- RbNa2BO3 (Pmmn, orthorhombic), B(i), in the growth that favours it most: r²SCAN with HSE06 band edges (remark: further charges may be stable) formation energy with Fermi level in mid gap 2.86 eV
- C12H16CaK2N12O16 (C2/m, monoclinic), V(H), site 8j at 0.18 0.31 0.17, in equilibrium with the phases into which the crystal would decompose: r²SCAN+rVV10 with HSE06 band edges formation energy with Fermi level in mid gap 1.48 eV
- Ba3Zr2O7 (I4/mmm), La on Ba's site, site 4e at 0 0 0.19, in the growth that favours it most: r²SCAN with HSE06 band edges (remark: further charges may be stable) formation energy with Fermi level in mid gap -1.11 eV
- alpha-Zn2V2O7, Si(V), in the growth that favours it most: r²SCAN with HSE06 band edges formation energy with Fermi level in mid gap 1.30 eV
- Ga3O3(PO4) (R3m, rhombohedral), Ga(i), in the growth that favours it most: r²SCAN with HSE06 band edges (remark: further charges may be stable) formation energy with Fermi level in mid gap 1.41 eV
- SrGa2Ge2O8 (P21/c), Tm on Sr's site, in the growth that favours it most: r²SCAN with HSE06 band edges (remark: further charges may be stable) formation energy with Fermi level in mid gap 0.90 eV
- melilite-type Ba2MgGe2O7, Al(Ge), in the growth that favours it most: r²SCAN with HSE06 band edges formation energy with Fermi level in mid gap 0.87 eV
- LiMg2InSe4 (Pmn2_1, orthorhombic), Mn(Mg), in the growth that favours it most: r²SCAN+rVV10 with HSE06 band edges formation energy with Fermi level in mid gap 0.07 eV
- Sr2Ge3O8 (C2/m, monoclinic), Cl(O), site 4i at 0.4 0 0.53, in the growth that favours it most: r²SCAN with HSE06 band edges (remark: further charges may be stable) formation energy with Fermi level in mid gap 0.73 eV
- ordered Hf0.5Ti0.5O2 (P2/c, monoclinic), Ti(Hf), in the growth that favours it most: r²SCAN with HSE06 band edges formation energy with Fermi level in mid gap 0.85 eV
- Ca2PdO4 (Pbam), La on Ca's site, in equilibrium with the phases into which the crystal would decompose: r²SCAN with HSE06 band edges (remark: further charges may be stable) formation energy with Fermi level in mid gap 0.57 eV
- LiPrO2 (P21/c), N on O's site, site 4e at 0.41 0.24 0.98, in the growth that favours it most: r²SCAN with HSE06 band edges formation energy with Fermi level in mid gap 1.42 eV
- cubic BaSnO3 (Pm-3m), Cl on O's site, in the growth that favours it most: r²SCAN with HSE06 band edges (remark: further charges may be stable) formation energy with Fermi level in mid gap 1.43 eV
- γ-Bi2WO6, Cl(O), site 4a at 0.07 0.14 0.61, in the growth that favours it most: r²SCAN with HSE06 band edges formation energy with Fermi level in mid gap 0.52 eV
- hexagonal Y2O3 (P-3m1, trigonal), La(Y), in the growth that favours it most: r²SCAN with HSE06 band edges formation energy with Fermi level in mid gap 0.33 eV
- Pb5Zr4TiO15 (Cm), Al on Ti's site, in the growth that favours it most: r²SCAN with HSE06 band edges (remark: further charges may be stable) formation energy with Fermi level in mid gap 0.27 eV
- CuNb13O33 (C2/m, monoclinic), W(Nb), site 4i at 0.07 0 0.73, in the growth that favours it most: r²SCAN with HSE06 band edges (remark: further charges may be stable; By its imaginary polar vibration the perfect crystal would distort at 0 K, and these numbers are for the undistorted form) formation energy with Fermi level in mid gap -0.13 eV
- Ca3AsN (Pnma, orthorhombic), O(N), in the growth that favours it most: r²SCAN with HSE06 band edges (remark: further charges may be stable) formation energy with Fermi level in mid gap -0.30 eV
- bixbyite In2O3 (Ia-3, cubic), Fe(In), site 8a at 0 0 0, in the growth that favours it most: r²SCAN with HSE06 band edges formation energy with Fermi level in mid gap 0.52 eV
- ordered Ga0.25Al0.75P (P-43m, cubic), Al(i), in the growth that favours it most: r²SCAN with HSE06 band edges (remark: further charges may be stable) formation energy with Fermi level in mid gap 2.79 eV
- calcium ferrite-type MgAl2O4, N(O), site 4c at 0.3 0.25 0.83, in the growth that favours it most: r²SCAN with HSE06 band edges formation energy with Fermi level in mid gap 1.29 eV
- Ba4Sb6O19 (I23, cubic), W(Sb), in the growth that favours it most: r²SCAN with HSE06 band edges (remark: further charges may be stable) formation energy with Fermi level in mid gap 0.98 eV
- R-Nb2O5, V(Nb), in the growth that favours it most: r²SCAN with HSE06 band edges formation energy with Fermi level in mid gap 5.60 eV
- ThNBr (P4/nmm, tetragonal), Nb(Th), in the growth that favours it most: r²SCAN+rVV10 with HSE06 band edges formation energy with Fermi level in mid gap 1.21 eV
- pre-perovskite PbTiO3 (I4/m), Cl on O's site, site 8h at 0.26 0.55 0, in the growth that favours it most: r²SCAN with HSE06 band edges formation energy with Fermi level in mid gap 0.74 eV
- La4N2Se3 (C2/c, monoclinic), Se(N), in the growth that favours it most: r²SCAN+rVV10 with HSE06 band edges (remark: further charges may be stable) formation energy with Fermi level in mid gap 0.85 eV
- GeO (Pca2_1, orthorhombic), N(O), in the growth that favours it most: r²SCAN+rVV10 with HSE06 band edges (remark: further charges may be stable) formation energy with Fermi level in mid gap 0.99 eV
- AgCuHgSiSe4 (I-4), Mn on Cu's site, in the growth that favours it most: r²SCAN with HSE06 band edges (remark: further charges may be stable) formation energy with Fermi level in mid gap 0.02 eV
- LaSiBO5 (P31), N on O's site, site 3a at 0.33 0.14 0.31, in the growth that favours it most: r²SCAN with HSE06 band edges formation energy with Fermi level in mid gap 1.23 eV
- SrZnF4 (I41/a), interstitial Zn, in the growth that favours it most: r²SCAN with HSE06 band edges (remark: further charges may be stable) formation energy with Fermi level in mid gap -0.89 eV
- baddeleyite (ZrO2), Hf(Zr), in the growth that favours it most: r²SCAN with HSE06 band edges (remark: further charges may be stable) formation energy with Fermi level in mid gap 0.01 eV
- tetragonal BaTiO3 (P4mm), Al on Ti's site, in the growth that favours it most: r²SCAN with HSE06 band edges (remark: By its imaginary polar vibration the perfect crystal would distort at 0 K, and these numbers are for the undistorted form) formation energy with Fermi level in mid gap 0.54 eV